Simulation summary

We ran DFT (PBEsol) on L10 TiGa (P4/mmm) ((001) plane strained biaxially by -2.4%) and found that its lattice constant a is 2.713 Å, its lattice constant c is 3.996 Å, its density is 6.639 g/cm³, its mean distance to the nearest neighbour is 2.713 Å, its shortest distance from Ga to its first shell of neighbours is 2.713 Å and its longest distance from Ga to its first shell of neighbours is 2.770 Å.
When Na2Mn3TaO8 (P6_3mc) is calculated with PBE+U, the lattice constant a is 6.167 Å and the lattice constant c is 10.15 Å.
We ran DFT (PBE) on MgHfFe2Pt2 (Imm2) ((001) plane strained biaxially by +1%) and found that its lattice constant a is 4.877 Å, its lattice constant b is 5.433 Å, its lattice constant c is 7.204 Å, its density is 12.26 g/cm³, its mean distance to the nearest neighbour is 2.632 Å and its shortest distance from Pt to its first shell of neighbours is 2.560 Å.
When Sb2MnFeO6 (R3) (under uniaxial strain of +2% in the [0001] direction) is calculated with DFT (PBEsol), the lattice constant a is 5.518 Å, the lattice constant c is 13.92 Å, the density is 6.112 g/cm³, the mean distance to the nearest neighbour is 1.952 Å, the shortest distance from Mn to its first shell of neighbours is 1.905 Å and the longest distance from Mn to its first shell of neighbours is 2.025 Å.
We ran DFT (PBEsol) on In3GaP2As2 (P3m1) and found that its lattice constant a is 4.146 Å, its lattice constant c is 13.66 Å, its density is 5.111 g/cm³ and its mean distance to the nearest neighbour is 2.518 Å.
We ran PBE+D3(BJ) on Ga2SeS (P-6m2) (-1.5% biaxial strain in the (0001) plane) and found that its lattice constant a is 3.627 Å, its lattice constant c is 15.75 Å, its density is 4.637 g/cm³, its mean distance to the nearest neighbour is 2.394 Å, its shortest distance from S to its first shell of neighbours is 2.352 Å and its longest distance from S to its first shell of neighbours is 2.352 Å.
When Sn3SiO8 (C2/m) (-0.5% biaxial strain in the (001) plane) is calculated with r2SCAN meta-GGA, the lattice constant a is 9.073 Å, the lattice constant b is 6.135 Å, the lattice constant c is 4.695 Å, the density is 6.510 g/cm³, the mean distance to the nearest neighbour is 1.897 Å and the shortest distance from Sn to its first shell of neighbours is 2.000 Å.
We ran DFT (PBEsol) on 24R-ZnS (R3m) (under uniaxial strain of -1% in the [0001] direction) and found that its lattice constant a is 3.798 Å, its lattice constant c is 73.58 Å, its density is 4.226 g/cm³, its mean distance to the nearest neighbour is 2.313 Å, its shortest distance from S to its first shell of neighbours is 2.311 Å and its longest distance from S to its first shell of neighbours is 2.319 Å. Experiment gives unstrained ZnS (21R, R3m) a = 3.82, c = 65.52 Å (hexagonal axes). Experiment gives unstrained ZnS (phase not stated) a density of 4.09 g/cm³ (298 K, CVD).
When a two-dimensional structure of MgAu2SiS4 is calculated with DFT (PBE), the lattice constant a is 6.428 Å, the lattice constant b is 7.706 Å, the mean distance to the nearest neighbour is 2.245 Å and the height between the outermost atoms is 5.000 Å.
We ran DFT (PBEsol) on ZrHfO4 (P4/mmm) (pressurized to 15 GPa) and found that its lattice constant a is 3.512 Å, its lattice constant c is 4.967 Å, its density is 9.042 g/cm³, its mean distance to the nearest neighbour is 2.149 Å, its shortest distance from Zr to its first shell of neighbours is 2.154 Å and its longest distance from Zr to its first shell of neighbours is 2.154 Å.
When Ge8Se7Te (C2/m) is calculated with r2SCAN meta-GGA, the lattice constant a is 13.87 Å, the lattice constant b is 8.001 Å, the lattice constant c is 6.940 Å, the density is 5.769 g/cm³, the mean distance to the nearest neighbour is 2.811 Å and the β of the conventional cell is 109.4 °.
When CsFe2P6O18 (Cm) is calculated with PBE+U, the lattice constant a is 10.54 Å, the lattice constant b is 13.59 Å, the lattice constant c is 6.440 Å and the β of the conventional cell is 112.6 °.